Calculated properties

Calculations on C15 CaPt2 in Fd-3m (at 1.5 GPa) with AM05 yield a cell volume per atom of 18.1 Å³/atom. Calculations on tetragonal BaTiO₃ in P4mm, No. 99 with GW (G0W0 from PBE) yield a computed bandgap energy of 3.30 eV. When it is measured, the band gap is 3.3 eV (perovskite, approximate). With CHGNet 0.3.0 (machine-learned potential), we obtain for LuIn₃ in Pm3̄m, No. 221 (-3.6% equibiaxial strain in (001), other strain components zero) a ΔE vs. the undeformed cell of 26.24 meV atom⁻¹ and a mean in-plane stress σ∥ (positive = tensile) of -5.647 GPa. Calculations on Y₂BiP₃ in P6̄m2, No. 187 with PET-MAD-S 1.6 (machine-learned potential) yield a Hill-averaged shear modulus GH of 41.00 GPa, an E_Hill of 104.7 GPa, a C11 of 126.2 GPa, a C12 of 49.74 GPa, a C13 of 46.15 GPa and a C33 of 173.8 GPa. With HSE06@PBE, we obtain for Sr₂ZrHfO₆ in I4/m, No. 87 a computed minimum direct band gap of 5.831 eV. Calculations on BiSbS₃ in P2₁/m, No. 11 with PBE+D3(BJ) (remark: doubtful) yield a hole effective mass mh* harmonically averaged over directions of 0.393 m_0. Calculations on rock-salt ScBi in Fm3̄m, No. 225 with PET-OMAD-S (machine-learned potential) yield a ΔEf of -0.74 eV atom⁻¹. With MACE-MPA-0 (machine-learned potential), we obtain for TlBiSe₂ in R3̄m, No. 166 (at 3 gigapascals) a cell volume per atom of 28.7 Å³/atom. Calculations on Sc₃Fe₅C₂ in P4/mbm, No. 127 with DFT (PBE) yield a ΔEf of -0.13 eV atom⁻¹. Calculations on NaPtCoF₆ in P4₂nm, No. 102 with PBE+U yield a highest spin moment of any atom of 2.760 μB. With DFT (PBE), we obtain for CsAuAgCl₃ in Ama2, No. 40 an a-axis length of 6.224 angstrom, a lattice parameter b of 14.36 angstrom, a c lattice constant of 9.387 angstrom, a density of 4.309 g cm⁻³, an average nearest-neighbor distance of 2.662 angstrom and a distance from gold to the closest atom in its first coordination shell of 2.332 angstrom. Calculations on TiW₄ in R3̄m, No. 166 with PET-OMat-S (machine-learned potential) yield a ΔEf of -0.09 eV atom⁻¹.